Hf2Ga intermetallic (P63/mmc) by r2SCAN => net spin moment 0.00 Bohr magnetons per atom